compound; symmetry; system; theory; remark; result
Ca2Cu2ZnO2S2; I4/mmm; -; r2SCAN; -; "cell parameter a 3.919 angstrom; unit cell dimension c 17.08 angstrom; calculated density 4.669 g cm⁻³; mean nearest-neighbor separation 2.270 angstrom; minimum distance from O to its nearest neighbors 1.959 angstrom; distance from O to its farthest first-shell neighbor 1.959 angstrom"
CuGa2Te4; Aem2; -; r2SCAN+rVV10; -; "electronic density of states near the Fermi level (within about 0.4 eV) 0.429 states/eV per atom; energy relative to the ordered I-42m structure 5.691 meV/atom"
Na2SrSe2; P-3m1; -; PBEsol; -; theoretical E_g (direct) 2.322 eV
LaCoNb2O7Br; P4/mmm; -; PET-OMat-S (machine-learned potential); without LO-TO splitting; maximum zone-center phonon frequency (no LO-TO splitting) 945 cm^-1
RuNiAl2; P4/mmm; +3% biaxial strain parallel to (100), zero out-of-plane strain; r2SCAN; -; "electronic density of states near the Fermi level (within about 0.2 eV) 0.233 states/eV per atom; average Fermi velocity 6.202 10⁵ m/s; E_strained − E_unstrained 31.09 meV/atom; avg. in-plane stress (+ = tension) 12.52 GPa"
RbLuTe2; P63/mmc; -; PBEsol; without LO-TO splitting; maximum zone-center phonon frequency (no LO-TO splitting) 156 cm^-1
MgCoFe2B; P4/mmm; -; PBEsol; -; net magnetic moment μ 0.81 μB/atom
SrAgGe3; I4mm; -; r2SCAN; -; average volume per atom 22.0 Å^3/atom
HgZn2Te3; Imm2; -; AM05; -; average volume per atom 31.4 Å^3/atom
SnZn4Te5; R-3m; -; PET-OMAD-S (machine-learned potential); without LO-TO splitting; maximum zone-center phonon frequency (no LO-TO splitting) 153 cm^-1
VNi2Se6; C2/m; on the lattice of VNi2Te6; HSE12s; doubtful: the cells may be in different spin or electronic states, so their differences needn't come from the stated change; net magnetic moment μ 0.11 μB/atom
Au2MgGeS4; Pmn21; -; PET-OMat-S (machine-learned potential); without LO-TO splitting; maximum zone-center phonon frequency (no LO-TO splitting) 364 cm^-1
Ti2FeIr2CuGa2; I222; -; PBEsol; -; average volume per atom 13.4 Å^3/atom
W2CoPtNi2; P4mm; -; r2SCAN; doubtful; orbital contribution to the magnetic moment of the most magnetic element 0.098 μB
B2 MnRh; -; -; r2SCAN; -; index of refraction at 193 nm 0.846
MnRh5Ag2; I4/mmm; constrained to the MnRh5Cu2 lattice; HSE06; -; theoretical energy gap 0.00 eV
CoPd5; R32; external pressure of 12 GPa; rSCAN; -; net magnetic moment μ 0.66 μB/atom
KZnSbBr2Cl4; C2; -; SCAN+rVV10; -; theoretical energy gap 3.39 eV
CClSb; I4mm; external pressure of 1.5 GPa; PET-OMAD-S+D3(BJ) (machine-learned potential); -; "second-order elastic constant C11 14.60 GPa; second-order elastic constant C12 16.56 GPa; second-order elastic constant C13 5.29 GPa; second-order elastic constant C33 41.55 GPa; second-order elastic constant C44 -9.39 GPa"
CuMoO4; Cmcm; -; HSE03; -; max. atomic spin moment m_s 0.766 μB
Ti8Ir3Cu5; P4mm; on the lattice of Ti8Co3Cu5; mBEEF; -; electronic density of states near the Fermi level (within about 0.4 eV) 0.791 states/eV per atom
Rb4NiO4; C2/m; -; r2SCAN+SOC; -; net magnetic moment μ 0.22 μB/atom
YAuOS; Cmme; -; evGW@r2SCAN; -; theoretical E_g (direct) 0.985 eV
MnZnF4; Pnc2; -; PET-OMat-S (machine-learned potential); not the ground state; θ_D^el 358.2 K